At the RPBE level, Ta on the Si site at the (112)[1-10] symmetric tilt grain boundary in C11b MoSi<sub>2</sub> (one segregated atom for every 0.82 nm² of boundary) (remark: not checked against measurements) shows a solute-induced change in the work of separation per solute atom in the Rice-Wang model, lowest-energy site on either fracture surface (negative = embrittling) of 0.34 eV.
According to DFT (r2SCAN), N at the coincidence interface of Ir(111) with N-terminated WC-type TaN(0001) (1 solute per 1.02 nm², 16:13 surface unit cell match, twist angle 13.9°, TaN strain 2.7% and 2.7%) (remark: this method missed its lab check; an idealized interface, with no sites tried inside the TaN; the fracture surfaces are metastable) has a Rice-Wang change in work of separation per solute atom, solute on the TaN fracture surface (negative if embrittling) of -0.26 eV and a change in work of separation per unit area, solute on the TaN fracture surface of -0.04 J/m².